According to r²SCAN+rVV10 with HSE06 band edges, Te on S's site in Ga2TeS2 [Cc] (site 4a at 0.03 0.41 0.11) has a PL FWHM (300 K, hole capture, initial charge -2) of 0.33 eV.

At the DFT-HSE06 level, the C₂H₄LiO₅P (021) surface [P2₁/c] (H-terminated, with half a layer of H, LiO and 2 O beneath, from the bulk band edges) shows an ionization energy of 7.83 eV.

According to r²SCAN with HSE06 band edges, Cl on O's site in CaGe2O5 [Pbam] (site 4g at 0.16 0.06 0, in the growth that favours it most) (remark: further charges may be stable) has a formation energy (E_F = E_g/2) of 2.08 eV.

According to r²SCAN with HSE06 band edges, Cu vacancy in CaCuP [P63/mmc] (in the growth that favours it most) has a formation energy (E_F = E_g/2) of -0.25 eV.

Experiment gives TaC (phase not stated) a mean surface energy of 1.29 J/m² (1373 K). According to DFT-r2SCAN, the rock-salt TaC (110) surface (terminated by half a layer of TaC, with TaC beneath) has a surface energy γ of 2.53 J m-2.

At the DFT-r2SCAN level, the PtDySb (110) surface [F-43m] (PtDySb-terminated, with PtDySb beneath, from the bulk band edges) (remark: 4f levels left out) shows an ionization energy of 3.76 eV.

At the r²SCAN with HSE06 band edges level, interstitial Na in monoclinic HfO2 [P21/c] (remark: further charges may be stable) shows a number of unpaired electrons per defect of charge +1 of 0.00 and a number of unpaired electrons per defect of charge 0 of 1.

At the r²SCAN+rVV10 with HSE06 band edges level, Cr on In's site in InAsS4 [I-4] (in the growth that favours it most) (remark: further charges may be stable) shows an energy of formation for net charge +3 with the electron chemical potential at the VBM of 0.86 eV, an energy of formation for net charge +2 with the electron chemical potential at the VBM of 0.26 eV, an energy of formation for net charge +1 with the electron chemical potential at the VBM of 0.32 eV, an energy of formation for net charge 0 with the electron chemical potential at the VBM of 1.24 eV, an energy of formation for net charge -1 with the electron chemical potential at the VBM of 3.15 eV and an energy of formation for net charge -2 with the electron chemical potential at the VBM of 6.17 eV.

According to r²SCAN+rVV10, the LaAs₂ (102) surface [P2₁/c] (LaAs₂-terminated, with LaAs₂ beneath, from the bulk band edges) has an ionization energy of 3.61 eV.

At the DFT-r2SCAN level, the BeZnSi₂N₄ (110) surface [I-4] (N-terminated, with BeSi beneath, from the bulk band edges) shows an EA of 3.06 eV.

According to DFT-r2SCAN, the Al₂Ba₃N₄ (011) surface [Pnna] (terminated by half a layer of N, with half a layer of Al, half a layer of N and Ba beneath) has an unoccupied surface-state position below the conduction band edge of 1.14 eV and a scalar surface stress ½ Tr f (positive if tensile) of 0.7 N/m.

According to r²SCAN+rVV10, the ZnSrSb₂ (100) surface [Pnma] (terminated by half a layer of Sr, with Sb beneath) has a work function of 2.52 eV.

According to DFT-HSE06, a Ba(In) center in InBa₃Se₄Br [I4/mcm] has a (3+/1+) defect level above the top of the valence band of 0.62 eV, a (3+/1+) defect level below the bottom of the conduction band of 2.53 eV, a (1+/1−) defect level above the top of the valence band of 1.00 eV and a (1+/1−) defect level below the bottom of the conduction band of 2.15 eV.

According to DFT-HSE06, the RuSeS (111) surface [P2₁3] (terminated by 3 S, with Se beneath, from the bulk band edges) has an ionization energy of 6.72 eV.

At the DFT-HSE06 level, the IrCuCa₃O₆ (110) surface [C2/c] (CaO-terminated, with O beneath, from the bulk band edges) shows an EA of 3.01 eV.

According to r²SCAN with HSE06 band edges, a K(Ba) center in Sn₄Zn₃BaO₁₂ [Im-3] has a number of unpaired electrons per defect of charge +1 of 0.00, a number of unpaired electrons per defect of charge 0 of 1 and a number of unpaired electrons per defect of charge -1 of 0.00.